Calculated properties

Calculations on O on C's site at the threading edge (a-type) dislocation in SiC in P63mc (4H polytype, Burgers vector 1/3⟨11-20⟩, line along [0001], glide plane (1-100), lowest core structure found, one defect per 10.1 Å of line) with dielectric-dependent r2SCAN hybrid on r2SCAN geometries (remark: the same calculation in r2SCAN missed its lab check in Si; may not be converged with the cell's size; a better reconstructed core would probably bind less) yield a dislocation binding energy with the Fermi level at the middle of the band gap, positive if attractive, defect charge +2 in the bulk and 0 at the dislocation core of 4.79 eV.